Computed values

HSE06+BSE predicts that tetragonal Sn₂CsF₅ (space group I4/mmm) (fixed CsPb₂F₅ cell) has a refractive index at 589 nm including excitonic effects of 2.192.

r2SCAN+SOC predicts that rhombohedral Zn₄CdSe₄Te (space group R3m) (+1.6% biaxial strain parallel to (112̄0)) has a volume per atom of 25.5 A^3/atom.

rSCAN gives monoclinic Al₄NbTi₃ (space group Pm) a density of states within about 0.4 eV of the Fermi energy of 0.603 states/eV per atom.

PET-OMat-S (machine-learned potential) gives tetragonal PbNa₂GeS₄ (space group I4̄2m) a volume per atom of 25.0 A^3/atom.

hybrid DFT (HSE06) predicts that rhombohedral Zn₃Mg₂Se₄Te (space group R3m) has a calculated lowest direct band-gap energy E_dir of 1.544 eV.

HSE12s predicts that orthorhombic GeS₂ (space group Fdd2) has a calculated band gap of 3.68 eV. When GeS2 (amorphous) is measured, the optical gap is 3.07 eV (298 K, Tauc gap).

r2SCAN+D3(BJ) predicts that trigonal LuSc₂LaO₆ (space group P3m1) has a calculated lowest direct band-gap energy E_dir of 4.075 eV.

AM05 gives tetragonal Sc₃Mg₅ (space group I4/mmm) a calculated band gap of 0.00 eV.